With SCAN, we obtain for body-centered cubic vanadium a spin moment of V of 0.18 μB.
With BLYP, we obtain for C15 HfV₂ [Fd3̄m] a spin moment of V of 0.00 μB.
With HSE06, we obtain for C15 ZrV2 [Fd-3m] a spin moment of V of 1.82 μB.
Calculations on cubic vanadium monoxide with HSE06 yield a spin moment of V of 2.16 μB.
Calculations on VCo3 [P63/mmc] with vdW-DF3-opt2 yield a spin moment of V of 0.00 μB and a spin moment of Co of 0.00 μB.
With r2SCAN0, we obtain for O3-LiVO₂ a spin moment of V of 1.52 μB.
Calculations on hexavanadium tridecaoxide (V₆O₁₃) [C2/m] with r2SCAN+D3 yield a spin moment of V of 0.74 μB and a spin moment of O of 0.14 μB.
Calculations on Pb₂(VO)₃(SeO₃)₅ [Pnma] with r2SCAN+U yield a spin moment of V of 0.72 μB.